Calculated properties

Crystal & Case & Method & Remark & Result \\
\hline
pristine Ru(0001) & reaction TiCl4 → TiCl3* + Cl* at a full inhibitor layer of aniline (bound by aniline → C6H6N* + ½ H2; 1.9 per nm²), less one molecule per cell,, 1.57 nm² supercell & r2SCAN+rVV10 & not checked against measurements; from a constrained structure, not a true saddle; other bonds change too & transition-state energy relative to the separated reactants -3.49 eV; TS energy on the inhibited surface relative to that on the uninhibited surface, each at its best site -0.16 eV \\
amorphous HfO$_{2}$ with 6.7 OH/nm² & reaction [C4H7O2]* + HfCp(NMe2)3 → NMe2* + [C4H7O2]Hf(C5H5)(NMe2)2* (HfCp(NMe2)3 = (cyclopentadienyl)tris(dimethylamido)hafnium) at a full inhibitor layer of butanoic acid (bound by nPrCOOH + OH* → C4H7O2* + H2O; 5.0 per nm²), less one molecule per cell,, 1.19 nm² supercell & ωB97M-V//r2SCAN+rVV10 & not checked against measurements; from a constrained structure, not a true saddle; one patch of a glass that a learned potential made & transition-state energy relative to the separated reactants 2.89 eV; activation energy E$_{a}$ referenced to the adsorbed state 4.05 eV \\
amorphous SiO$_{2}$ with 4.1 OH/nm² & reaction [C2H3O2]* + HfCp(OMe)3 → OMe* + [C2H3O2]Hf(C5H5)(OMe)2 (HfCp(OMe)3 = (cyclopentadienyl)trimethoxohafnium) at a full inhibitor layer of acetic acid (bound by AcOH + OH* → C2H3O2* + H2O; 3.4 per nm²), less one molecule per cell,, 1.45 nm² supercell & optB88-vdW//r2SCAN+rVV10 & not checked against measurements; one patch of a glass that a learned potential made; the slab has a lower form & transition-state energy relative to the separated reactants -0.20 eV; activation energy E$_{a}$ referenced to the adsorbed state 1.07 eV; reaction energy from the separated reactants to the adsorbed products -1.07 eV; ΔE$_{rxn}$ (separated reactants → separated products) -0.33 eV \\
amorphous Ta2O5 with 4.7 OH per nm² & reaction O-H* + Ru(tmm)(CO)3 → O-Ru(CO)3(tmm·H)* (Ru(tmm)(CO)3 = tricarbonyl(trimethylenemethane)ruthenium) at a full inhibitor layer of acetylacetone (enol) (bound by Hacac + OH* → C5H7O2* + H2O; 3.1 per nm²), 1.27 nm² cell & rev-vdW-DF2//r2SCAN+rVV10 & not checked against measurements; one patch of a glass that a learned potential made; the slab has a lower form & transition-state energy relative to the separated reactants 1.30 eV; activation energy E$_{a}$ referenced to the adsorbed state 1.92 eV; TS energy on the inhibited surface relative to that on the uninhibited surface, each at its best site 0.96 eV; reaction energy from the separated reactants to the adsorbed products 0.26 eV \\